First-principles data

When gaseous HNsBu2 (name: di-sec-butylamine) is calculated with G0W0@ωB97X-D3(BJ)//ωB97X-D3(BJ), the vertical ionization energy from occupied level 13 (counted from the HOMO, degenerate levels as one) is 15.2 eV, the vertical ionization energy from occupied level 14 (counted from the HOMO, degenerate levels as one) is 15.8 eV, the vertical ionization energy from occupied level 15 (counted from the HOMO, degenerate levels as one) is 16.6 eV and the vertical ionization energy from occupied level 16 (counted from the HOMO, degenerate levels as one) is 19.0 eV.
When an In atom (bonded to 6 O; 3.50 Å from the defect) at an O vacancy holding one H (charge -1; as H on metal; the missing O was bonded to 4 In; nearest metals In at 1.9 Å, In at 2.2 Å, In at 2.4 Å, In at 2.4 Å and In at 3.4 Å) in In2O3 (amorphous) is calculated with LAK on r²SCAN geometries (remark: such values missed their lab check, which had only other elements; a learned potential made the glass; it may ionize in a larger cell; metals trap two of the electrons, and in HSE06 such forms are almost never as stable as charge +1; includes a lasting rearrangement of the glass), the quadrupole coupling constant C_Q of ¹¹⁵In is -214 MHz.
We ran DFT (r2SCAN) on C diffusion along the coincidence interface of Mo(001) with TiN(001) (matched at 8:9 surface cells, rotated by 45°, TiN strained by -0.7% and -0.7%) (remark: this method missed its lab check; an idealized interface) and found that its Q ∥ [010] (incl. any defect formation) is 2.27 eV, its Q ∥ [-100] (incl. any defect formation) is 2.27 eV, its activation energy difference relative to bulk diffusion, along the easiest direction is 0.95 eV and its difference between grain-boundary and bulk activation energies plus segregation energy (lowest-barrier direction) is -1.30 eV.
When the etch step (*Si)Si(OH)3 + H2O(g) + H2O(g) → *SiH + H2O(g) + Si(OH)4(g) (H2O breaking the last Si-Si back bond, with a second H2O as the proton's relay; once the site has reacted with 2 H2O) on Si(110):H (1 H per top Si) (simulation cell of 1.25 nm²) is calculated with HSE06-D3(BJ)//r²SCAN+rVV10 with a ωB97M-V cluster correction (remark: r2SCAN+rVV10 missed its lab check on barriers; a lower path may exist; in some methods the barrier is that of a needless saddle; the relay never takes the proton), the activation energy, Ea, relative to an intermediate is 1.34 eV, the barrier height relative to the separated reactants is 0.35 eV and the overall energy barrier (largest increase from any state to a subsequent one, including desorption) is 1.34 eV.
When a C atom (bonded to 3 H and In; one of 3 alike) of intact adsorbed InMe3 on (10-10) surface of AlN with one OH group bound to each outermost aluminum atom and one hydrogen atom to each outermost nitrogen atom (adsorption density 1.08 nm⁻²) is calculated with HSE06 ΔSCF on r²SCAN+rVV10 geometries (remark: not checked against measurements; the surface is metastable, as it has a lower form), the shift in carbon 1s binding energy from that of carbon bonded to 3 H and In in trimethylindium vapour is -1.45 eV.
We ran hybrid DFT (HSE06) on a Mg–H defect pair (Mg_Zr–H_i) in monoclinic zirconia (space group P2_1/c) (charge 0, spin 1/2, about C1 symmetry, nucleus: Zr with 7 O at 2.05 to 2.31 Å, 2.12 Å from the atom with the most spin) (remark: this charge is never the stable one) and found that its CQ(⁹¹Zr) is -21.8 MHz, its EFG asymmetry parameter η is 0.70, its spin density integrated over the atom's Voronoi cell is -0.009 electrons, its s contribution to the site's PAW-sphere spin magnetisation is -0.002 electrons, its Np↑ − Np↓ in the atom's PAW sphere is -0.001 electrons and its d-orbital spin population in the atom's PAW sphere is -0.008 electrons.
We ran binary-encounter-Bethe (BEB) theory on Hartree-Fock orbitals with an ωB97M-V threshold on gaseous Sn(OEt)4 (name: tetraethoxotin) (remark: not checked against measurements) and found that its total cross section for ionization by electron impact at 70 eV is 29.6 Å², its total cross section for ionization by electron impact at 100 eV is 29.5 Å², its total cross section for ionization by electron impact at 200 eV is 24.2 Å², its total cross section for ionization by electron impact at 500 eV is 14.5 Å² and its total cross section for ionization by electron impact at 1000 eV is 8.85 Å².
When the reaction Si-O + CH3OH → Si-OCH3 + H-O of one molecule with one Si-O bond in amorphous phase of HfSiO4 (one representative bond, r = 1.63 Å, attacked atom Si (neighbors O ×4), leaving atom O (neighbors Si ×1, Hf ×1, bond angle 137°)) is calculated with r²SCAN on r²SCAN+rVV10 geometries (remark: the same calculation in r2SCAN+rVV10 missed its lab check on reaction energies; a learned potential made the glass; other bonds change too; the search is unsure in glasses with a metal; the attacked bond doesn't fully break), the ΔEr with respect to the isolated gas molecule and the empty glass host (exothermic if < 0) is 1.25 eV.
We ran harmonic transition-state theory on optB88-vdW//rev-vdW-DF2 on HCOOH(a) → CHOH(a) + O(a) on the Mo(321) surface with a preadsorbed iodine density of 5.4 atoms/nm² (in-plane cell area 1.11 nm²) (remark: the same calculation in rev-vdW-DF2 missed its lab check on clean surfaces' barriers; the layer rearranges into a higher form than its reference, and a lower one may exist) and found that its log10 of the rate constant of the forward reaction in s⁻¹ at 200 °C is 11.3, its log10 of the rate constant of the forward reaction in s⁻¹ at 300 °C is 11.6, its log10 of the rate constant of the forward reaction in s⁻¹ at 400 °C is 11.8 and its log10 kb (s⁻¹ per site, unit coverages) at 300 °C is 2.6.
We ran HSE06-D3(BJ)//r²SCAN+rVV10 on the etch step CF3I(g) → CF3 (on 1 In) + I (on 1 P) (CF3I breaking its C-I bond) on InP (110) surface, no adsorbates (surface area of 1.47 nm² per cell) (remark: not checked against measurements) and found that its ΔE‡ relative to the adsorbed state is 1.05 eV, its TS energy relative to separated reactants is 0.30 eV and its reverse activation energy is 1.10 eV.
When an O atom (bonded to 4 Zn; 3.15 Å from the defect) at interstitial H (charge -1; as H on metal; nearest metals Zn at 1.6 Å, Zn at 1.7 Å, Zn at 3.1 Å, Zn at 3.5 Å and Ga at 3.5 Å) in gallium zinc oxide (amorphous, 1 Ga per 5 Zn) is calculated with DFT (r2SCAN) (remark: such values missed their lab check; a learned potential made the glass; usually not the lowest form at this charge; includes a lasting rearrangement of the glass), the oxygen-17 quadrupolar coupling C_Q is -2.66 MHz and the EFG asymmetry parameter η is 0.59.
We ran RPBE on an ordered alloy with B substituting for 1 of 8 N atoms in TiN (titanium nitride) (space group Fm-3m) (neutral Ti8N7B cell of symmetry Fm-3m, in tension along [100], other stresses relaxed) and found that its tensile Cauchy stress σ at a strain of 15% is 25.8 GPa and its tensile Cauchy stress σ at a strain of 17.5% is 25.2 GPa.
We ran DFT (r2SCAN) on a Si dangling bond (three O back bonds) near the SiO2/Si(001) interface (model 2) (2.6 Å into the amorphous SiO2 from interface 1, total charge 0, reaction: Si-F + H2O → Si-OH + HF) (remark: one path at one site in one model; only H's modes are counted; not checked against measurements) and found that its zero-point energy of the transition state minus that of the reactant state, with hydrogen is -0.128 eV, its ΔE_ZPE‡ (forward, D) is -0.090 eV, its zero-point energy correction to the reverse barrier for hydrogen is -0.112 eV, its zero-point correction to the reverse barrier with deuterium is -0.079 eV, its zero-point energy correction to the reaction energy, with hydrogen is -0.016 eV and its ZPE correction to the reaction energy (D) is -0.011 eV.
We ran LAK on r²SCAN+rVV10 geometries on HfS2 in space group P-3m1 doped to 1.7×10²¹ cm⁻³ with N on the S sublattice (5.56% of sites) (bulk layered material, ordered neutral dopants, lattice constants fixed at pristine r2SCAN+rVV10 values, SOC neglected) (remark: not checked against measurements) and found that its free holes per dopant is 1.
We ran r²SCAN ΔSCF on r²SCAN+rVV10 geometries on a surface Co atom (bonded to 9 Co, and to W of the adsorbate; level with the adsorbate-free surface's top heavy atom) beside the adsorbed product of the step WF5* → WF4* + F* (earlier: WF6 dissociates at its bond to F) on bare Co(0001) surface (adsorption density 1.19 nm⁻²) (remark: its lab check passed, but had no case like this; its calibration, in a metal, may not carry over; the product may have lower forms; about the mean of a spin-split line) and found that its EB(Co 2p3/2) (EF = 0, calibrated to one experimental line) is 778.83 eV.
When a free-standing (0001) slab, 0.87 nm thick, of TaSi2 (tantalum disilicide) (space group P6_222) (4-atomic-layer-thick film) is calculated with PBEsol + non-self-consistent spin-orbit coupling on rescaled r²SCAN geometries, the DOS at EF is 0.640 states/(eV atom).
We ran DFT (r2SCAN) on an Al–F defect pair (Al_Ga–F_N) in wurtzite gallium nitride (charge state 0) and found that its Bader partial charge q on one gallium atom lying 3.0 Å from the defect center is 1.04 e, its Bader partial charge q on one nitrogen atom lying 3.2 Å from the defect center is -1.60 e, its N Bader charge averaged over 2 atoms located 3.3 Å from the center of the defect is -1.60 e, its Bader partial charge q on one gallium atom lying 3.5 Å from the defect center is 1.61 e, its Bader partial charge q on one gallium atom lying 3.7 Å from the defect center is 1.61 e and its Bader partial charge q on one nitrogen atom lying 3.7 Å from the defect center is -1.64 e.
When the band of the Si-O stretch of O bonded to Hf and Si (mixed with the symmetric Hf-O stretch of O bonded to Hf and Si; the higher in wavenumber of 2 such; one mode per cell) at the reacting site after the step O-H* + O-HfBr3* → (O)2HfBr2* + HBr (earlier: HfBr4 binds at O-H and loses Br as HBr) on amorphous SiO2 with 4.1 OH/nm² (in-plane cell area of 1.5 nm²) is calculated with rev-vdW-DF2 (remark: one small patch, and a learned potential made the glass; the product may have lower forms), the d_avg of the bonds involved in the stretching mode is 1.630 Å.
We ran r²SCAN on HSE06 geometries on Si on As's site next to Si on As's site in zinc-blende GaAs (space group F-43m) (charge -1, spin 1/2, about C2v symmetry, nucleus: Ga with 2 Si at 2.43 to 2.44 Å and 2 As at 2.46 Å, 2.43 Å from the atom with the most spin) (remark: probably depends on the cell's size) and found that its spin density integrated over the atom's Voronoi cell is 0.071 electrons.
We ran TASK on r²SCAN geometries on GaSb (F-43m) with Ge on 1.56% of the Ga sites (2.7×10²⁰ cm⁻³) (periodic array of neutral dopants, at the undoped r2SCAN+rVV10 lattice, no spin-orbit coupling) (remark: not checked against measurements) and found that its energy of the L valley above the CBM (undoped) is 0.217 eV and its undoped-host conduction valley offset from the CBM at 0.81 along Γ→X is 0.670 eV.
When surface-bound Al(CH3)3 on aluminum-terminated NiAl(100) is calculated with rev-vdW-DF2 (remark: this method missed its lab check; some starts fell apart, so it may be short-lived), the binding energy to the surface (negative if bound) is -1.49 eV and the formation energy, ΔE_form, using solid Al, CH4 gas and H2 gas as references is 0.52 eV.
When an ordered monolayer of the phosphonic acid C7H9O3P (R-PO(OH)2 → RPO3H* + ½ H2, R = benzyl) on bare Au(111) (3.43 molecules per nm², 1 per cell) is calculated with rev-vdW-DF2 (remark: this kind of calculation missed its lab check; such tilts were far too large; without the herringbone reconstruction), the tilt angle of the tails relative to the surface normal is 66 deg.
When Hf on Si's site near the interface of orthorhombic Hf0.5Zr0.5O2(100) on amorphous SiO2 (1.0 Å into the amorphous SiO2 from interface 2, at a site bonded to 5 O) is calculated with hybrid DFT (HSE06) (remark: one site in one model; a metastable level; involves a charge at which the stack's own anions bond to each other; this method missed its lab check), the ε(+2/+1) − E_VBM (orthorhombic Hf0.5Zr0.5O2) is 2.13 eV, the E_CBM(orthorhombic Hf0.5Zr0.5O2) − ε(+2/+1) is 3.44 eV, the (+2/+1) charge transition level above the a-SiO2 VBM is 2.61 eV and the trap depth below the conduction band of amorphous SiO2, +2/+1 transition is 4.87 eV.
We ran PBEsol ΔSCF on r²SCAN+rVV10 geometries on a Cl atom (bonded to 3 Ti of the surface) of the adsorbed product of the step MoCl5 → MoCl4* + Cl* on bare Ti(0001) surface (adsorption density 0.84 nm⁻²) (remark: not checked against measurements; the product may have lower forms) and found that its BE(Cl 2p3/2) + Φ(adsorbate-free surface) − BE(Cl 2p3/2, Cl bonded to H in HCl gas) is -3.24 eV.
We ran DFT (r2SCAN) on an O atom (bonded to 3 Ga; to 2 Ga and 1 Zn without the defect; 3.24 Å from the defect) at an O vacancy (charge +2; the missing O was bonded to 3 Ga; nearest metals Ga at 2.1 Å, Ga at 2.6 Å, Ga at 2.7 Å, Ga at 2.9 Å and Ga at 3.8 Å) in gallium zinc oxide (amorphous, 5 Ga per 1 Zn) (remark: not checked against measurements; a learned potential made the glass; includes a lasting rearrangement of the glass; without the cell's charged background, about 0.2 eV higher per unit of positive charge; with the core hole its sign may differ) and found that its initial-state O 1s binding energy relative to the average for oxygen in the defect-free film is -0.06 eV and its O 1s binding energy shift in the initial-state approximation, relative to the same atom without the defect is 0.24 eV.
We ran r²SCAN+rVV10//rev-vdW-DF2 on the fragmentation of adsorbed Si3H8 into adsorbed SiH3SiHSiH3 and one hydrogen adatom on the Si-terminated (111) face of C54 TiSi2 precovered with iodine at an areal density of 5.9 atoms/nm² (in-plane cell area 1.36 nm²) (remark: not checked against measurements; it may split as it lands; the surface itself rearranges; the layer rearranges into a higher form than its reference, and a lower one may exist; the layer has a lower arrangement that the search missed) and found that its reaction energy relative to isolated adsorbed species, without coadsorbate interactions is 0.13 eV.
We ran RPBE on r²SCAN geometries on vacancy-mediated In diffusion in MoP (molybdenum phosphide) (space group P-6m2) (substitutional on the Mo site, paired with V_Mo) (remark: not checked against measurements; a structure wasn't relaxed in its final electronic state; a saddle isn't fully relaxed; activation energies built on it missed their lab check) and found that its migration energy in the (001) plane is 3.78 eV, its upper bound on the migration barrier for three-dimensional diffusion is 4.48 eV and its E_saddle,max (solute hops) − E_min (solute–vacancy pair) is 0.53 eV.
We ran transition-state theory on rev-vdW-DF2//r²SCAN+rVV10 on the reaction Mg(C5H5)2(g) → MgC5H5* + C5H5* (dissociative adsorption; MgC5H5 goes to the N atom and C5H5 to the In atom) at two top atoms that face each other across a trough (bare In and bare N) on adsorbate-free InN(11-20) (A = 1.40 nm² per surface cell) (remark: r2SCAN+rVV10 missed its lab check on barriers; a higher saddle may lie on the way; a lower path may exist; the saddle may be that of another motion) and found that its log10(k/s⁻¹) from the adsorbed state at 400 °C is 3.8, its log10(k/s⁻¹) from the adsorbed state at 550 °C is 5.4 and its log10(k/s⁻¹) from the adsorbed state at 700 °C is 6.6.
We ran r²SCAN-D4//ωB97X-D3(BJ) on the gas-phase reaction between WO2Cl2 and GeH3 yielding WO2Cl and GeH3Cl by abstraction (remark: the same calculation in ωB97M-V missed its lab check on transition metals' reaction enthalpies; strong spin-orbit coupling is left out) and found that its ΔrH(298 K) is 52.7 kJ/mol.
We ran DFT (r2SCAN) on an Hf atom occupying an Nb site in amorphous Ni60Nb40 (sample mean, one value per site) (remark: a learned potential made the glass) and found that its Bader partial charge of hafnium is 1.40 e, its Bader volume of Hf is 13.9 Å³, its Hf magnetic moment is 0 μ_B and its shortest interatomic distance from Hf is 2.61 Å.
We ran rev-vdW-DF2 on an ordered monolayer of the carboxylic acid C7H6O2 (R-COOH → RCOO* + H*, R = phenyl, H* on a surface anion) on bare rutile TiO2(110) (3.49 molecules per nm², 2 per cell) (remark: not checked against measurements; sensitive to the slab's thickness) and found that its average reaction energy per adsorbate (uncoated surface and gas as reference, negative = favourable) is -1.83 eV and its area-normalised energy of reaction between the uncoated substrate and the vapour (negative when exothermic) is -6.4 eV/nm².
When the gas-phase fragmentation HfCl3(hmds) → HfCl3 + hmds (hmds: bis(trimethylsilyl)amido) is calculated with PBE0-D3(BJ)//ωB97X-D3(BJ) (remark: not checked against measurements), the bond strength (BDE, 0 K) is 4.94 eV.